F2 Mn1 O6 S2 (space group P3̄), neutral F-site vacancy, 33 atoms per supercell by optPBE-vdW → total spin magnetic moment of the cell 14 μ_B, maximum spin magnetic moment on a single atom 4.371 μ_B
zinc-blende CdSe (space group F4̄3m), In at the Cd position, 1 out of 16 by PBEsol (remark: doubtful) → total spin magnetic moment of the cell 0.499 μ_B, maximum spin magnetic moment on a single atom 0.087 μ_B
SrTa2V2O11 (space group Cm), Zr substituting for V (site 2 of 2), 1 in 4 by BLYP → total spin magnetic moment of the cell 1 μ_B, maximum spin magnetic moment on a single atom 0.727 μ_B
RbK2TeH (space group P4/mmm), Br substituting for Te, 1 in 8 by PBEsol → total spin magnetic moment of the cell 1 μ_B, maximum spin magnetic moment on a single atom 0.027 μ_B
Cs3 O5 Re1 (space group Cmcm), N at the O position (site 3 of 3), 1 out of 20 by r2SCAN+D3(BJ)-ATM → total spin magnetic moment of the cell 1 μ_B, maximum spin magnetic moment on a single atom 0.686 μ_B
Ti3Nb2VN6 (space group Pmm2), W substituting for Nb (site 1 of 2), 1 in 8 by HSE06 → total spin magnetic moment of the cell 6.583 μ_B, maximum spin magnetic moment on a single atom 1.855 μ_B
Fr4 Se4 Ti1 (space group I4̄2m), neutral Fr-site vacancy, 36 atoms per supercell by PBEsol (remark: doubtful) → total spin magnetic moment of the cell 0.473 μ_B, maximum spin magnetic moment on a single atom 0.074 μ_B
InVO₄-I, Cu at the In position (site 1 of 2), 1 out of 4 by r²SCAN → total spin magnetic moment of the cell 2 μ_B, maximum spin magnetic moment on a single atom 1.003 μ_B
langasite-type Sr₃Fe₃Si₂NbO₁₄, Ga at the Si position, 1 out of 6 by BLYP (remark: not the ground state) → total spin magnetic moment of the cell 44 μ_B, maximum spin magnetic moment on a single atom 3.875 μ_B
ordered Hf₀.₇₅Ti₀.₂₅O₂ (space group P4̄3m), N at the O position (3-fold site), 1 out of 16 by WC → total spin magnetic moment of the cell 1 μ_B, maximum spin magnetic moment on a single atom 0.608 μ_B
F6 Mn1 Sn1 (space group P1̄), Mg at the Mn position, 1 out of 4 by r²SCAN → total spin magnetic moment of the cell 5 μ_B, maximum spin magnetic moment on a single atom 4.419 μ_B
CaVF4 (space group I41md), O substituting for F (next to 1 Ca and 2 V), 1 in 16 by PBEsol → total spin magnetic moment of the cell 11 μ_B, maximum spin magnetic moment on a single atom 2.330 μ_B
Bi1 Cu2 La3 O8 (space group P4mm), Fe at the Cu position (site 1 of 2), 1 out of 4 by HSE06 (remark: doubtful) → total spin magnetic moment of the cell 4.591 μ_B
B1 Ga3 P4 (space group P4̄m2), Cd at the Ga position (site 2 of 2), 1 out of 12 by mTASK (remark: doubtful) → total spin magnetic moment of the cell 0.332 μ_B, maximum spin magnetic moment on a single atom 0.038 μ_B
TiPdSi (space group Pnma), Mn substituting for Ti, 25% Mn by r2SCAN+rVV10 (remark: doubtful: the moment doesn't fit the electron count, so bands are partly filled on this k-mesh) → total spin magnetic moment of the cell 3.51 μ_B, maximum spin magnetic moment on a single atom 3.910 μ_B
stibnite Sb₂S₃, vanadium at the Sb position (3-fold site), with 6.25% vanadium by SCAN+rVV10 → total spin magnetic moment of the cell 2 μ_B, maximum spin magnetic moment on a single atom 1.906 μ_B